Q: What does r2SCAN give for Ca$_{7}$SiN$_{6}$ in #60?
A: The distance to the next valence band is 0.00 eV.